r²SCAN+D3(BJ)-ATM gives ordered Mg0.5Hg0.5S (Pmc21, No. 26) a directionally averaged hole effective mass (harmonic mean) of 0.572 m0. rSCAN predicts that MgHfIrIn (F-43m, No. 216) has a directionally averaged hole effective mass (harmonic mean) of 0.545 m0. DFT-r2SCAN gives SrPdO3 (P63mc, No. 186) a directionally averaged hole effective mass (harmonic mean) of 2.408 m0. mBJ gives MgPb3S3Se (R3m, No. 160) a directionally averaged hole effective mass (harmonic mean) of 0.249 m0. MS-B86bl predicts that SrPb3Ga4O10 (P1) has a directionally averaged hole effective mass (harmonic mean) of 1.469 m0. HISS predicts that Sn3S2I2 (C2/m, No. 12) has a directionally averaged hole effective mass (harmonic mean) of 0.223 m0. EV93 gives Ba2Y2O5 (C2/m, No. 12) a directionally averaged hole effective mass (harmonic mean) of 1.423 m0. DFT-PBEsol predicts that Ga4BP5 (R3m, No. 160) has a directionally averaged hole effective mass (harmonic mean) of 0.224 m0. AM05 predicts that ScAuS2 (P3m1, No. 156) (remark: doubtful) has a directionally averaged hole effective mass (harmonic mean) of 0.464 m0. r²SCAN+D4 gives K2Mg2PBi (P4mm) (remark: doubtful) a directionally averaged hole effective mass (harmonic mean) of 0.524 m0. GAM predicts that PbCd4Se5 (Imm2, No. 44) has a directionally averaged hole effective mass (harmonic mean) of 2.239 m0. DFT-r2SCAN gives Na2HgGeSSe3 (Cm, No. 8) (remark: doubtful) a directionally averaged hole effective mass (harmonic mean) of 1.002 m0.